compound, case, method, remark, result
rutile-based superlattice of TiO₂ and GeO₂ layered parallel to the (110) plane, "1 and 1 cation planes in turn, stress-free, space group Pmmm, the ideal rutile cell's axes a ≤ b, single domain at 0 K and fixed strain", LDA, the same calculation in r2SCAN+rVV10 missed its lab check; functionals disagree on whether it's polar; undoped rutile TiO2 comes out much too soft, permittivity between fields of ±1 MV/cm (normal to the layers) 27.5; polarization induced by 1 MV/cm (normal to the layers) 2.35 μC/cm²; energy density stored at 1 MV/cm (normal to the layers) 1.18 J/cm³
perovskite SrZrO3, "(001) film at 0% biaxial strain, space group Pnma, pseudocubic axes a ≤ b, single domain at 0 K and fixed strain", PBEsol, not checked against measurements, permittivity between fields of ±1 MV/cm (normal to the film) 37.0; polarization induced by 1 MV/cm (normal to the film) 3.19 μC/cm²; energy density stored at 1 MV/cm (normal to the film) 1.58 J/cm³